Calculated properties

Task: estimate the hybrid DFT (HSE06) result for La6SbTe3S2 in C2/m.
Answer: electronic density of states near the Fermi level (within about 0.4 eV) 0.400 states/eV per atom

Task: estimate the DFT (r2SCAN) result for magnesium replacing strontium (Mg<sub>Sr</sub>) (8-fold site) in monoclinic Sr<sub>3</sub>WO<sub>6</sub> in P2<sub>1</sub>/c (dopant: Mg, 16.7%).
Answer: calculated widest band gap in the vicinity of the Fermi level 3.528 eV and calculated energy gap between occupied and unoccupied states 3.528 eV

Q: What does DFT (PBEsol) give for a neutral nickel antisite on the titanium site (Ni<sub>Ti</sub>) in tetragonal BaTiNiP<sub>2</sub> in I-4m2 (cell size N<sub>atoms</sub> = 25) (remark: doubtful)?
A: The total magnetic moment per cell is 0.295 μB and the maximum site-projected spin moment is 0.052 μB.

Q: What does DFT (r2SCAN) give for the (100) surface plane of orthorhombic V<sub>5</sub>Au in Cmmm (film thickness 4.4 Å)?
A: The ⟨d<sub>NN</sub>⟩ is 2.474 Å, the film thickness measured between the outermost atomic centers is 4.006 Å and the min. internuclear distance is 2.411 Å.

Q: What does rVV10 give for a (001) film of RbNaMgO<sub>2</sub> (≈9-Å-thick layer with the outermost Rb substituted by Cs, indices in the ordered crystal's lattice basis)?
A: The calculated energy gap is 1.36 eV.

Q: What does SevenNet-l3i5 (machine-learned potential) give for bromine replacing phosphorus (Br<sub>P</sub>) (site 2 of 5) in monoclinic BeP<sub>2</sub> in C2/c (1/32 substitution)?
A: The substitutional energy is 1.16 eV.

Q: What does DFT (r2SCAN) give for a neutral Ni-on-Mg antisite in MgRuNiGa in F-43m (32-atom cell, from the pure elements) (remark: doubtful)?
A: The defect formation enthalpy ΔH<sub>f</sub> is 0.40 eV.

Task: estimate the DFT (PBEsol) result for monoclinic Na<sub>4</sub>LiRuO<sub>4</sub> in C2.
Answer: m<sub>h</sub>* (harmonic average over directions) 2.232 m₀, maximum site-projected spin moment 2.090 μB and enthalpy of mixing ΔH<sub>mix</sub> from the C2/m end members Li<sub>5</sub>RuO<sub>4</sub> and Na<sub>5</sub>RuO<sub>4</sub> 32.65 meV/atom